Within r2SCAN ΔSCF on r2SCAN+rVV10 geometries, a surface Ni atom (bonded to 5 Si, and to Si of the adsorbate; 1.4 Å below the adsorbate-free surface's top heavy atom) beside reacted SiH2 (split into SiH (on Ni and Si) and H (on Ni)) on bare NiSi(010), in the setting Pnma, whose b is the shortest axis (coverage 0.89 per nm²) (remark: its lab check passed, but had no case like this; the thin slab distorts; the surface is metastable, as it has a lower form; its calibration, in a metal, may not carry over; other products may be lower) is found to have a BE(Ni 2p3/2) relative to the Fermi edge with single-line experimental calibration of 853.46 eV. A surface Ni atom (bonded to H, 6 Al and 4 Ni, and to Si of the adsorbate; 0.1 Å above the adsorbate-free surface's top heavy atom; one of 2 alike) beside intact adsorbed SiH2Cl2 on bare, unpassivated (110) NiAl (coverage 1.08 per nm²) was studied in r2SCAN ΔSCF on r2SCAN+rVV10 geometries (remark: its lab check passed, but had no case like this; partly dissociated, with a bond stretched by over 18%), where its BE(Ni 2p3/2) relative to the Fermi edge with single-line experimental calibration equals 853.43 eV, its Ni 2p3/2 CLS relative to the substrate component equals 0.56 eV, its initial-state contribution to the Ni 2p3/2 core-level shift relative to the substrate peak equals 0.62 eV and its Ni 2p3/2 core-level shift from the substrate line (final-state part only) equals -0.06 eV.